Calculations on intermetallic Nb6Mo5Pt in Immm with GGA-PBEsol yield an enthalpy of formation of -0.21 eV atom⁻¹.